DFT results

Ga3AlSb2As2 [Amm2], 1 + 1 superlattice; PET-MAD-S 1.6 (machine-learned potential); polycrystalline transverse sound velocity: 2.612 km s⁻¹; elastic-constant Debye temperature TD: 291.9 K
ordered Al₀.₅Ga₀.₅P₀.₂₅As₀.₅Sb₀.₂₅ [Amm2], 1/1 superlattice; PBE; polycrystalline transverse sound velocity: 3.006 km s⁻¹; elastic-constant Debye temperature TD: 342.0 K
Ga₃In₃P₅As [Cm], 1/1 superlattice; GFN1-xTB (tight binding); polycrystalline transverse sound velocity: 2.556 km s⁻¹; elastic-constant Debye temperature TD: 294.4 K
Mg₃AsP [P3m1], 1/1 superlattice; PBEsol; polycrystalline transverse sound velocity: 3.009 km s⁻¹; elastic-constant Debye temperature TD: 368.3 K
intermetallic Ba₂AgAuBi₂ [P6̄m2], 1/1 superlattice; RPBE; polycrystalline transverse sound velocity: 1.620 km s⁻¹; elastic-constant Debye temperature TD: 163.1 K
ordered AlSb₀.₅As₀.₅ [Pmm2], 3/3 superlattice; PBE; polycrystalline transverse sound velocity: 2.932 km s⁻¹; elastic-constant Debye temperature TD: 324.2 K
ordered CdS₀.₂₅Se₀.₅Te₀.₂₅ [Pmmm]; LDA; polycrystalline transverse sound velocity: 2.178 km s⁻¹; elastic-constant Debye temperature TD: 256.7 K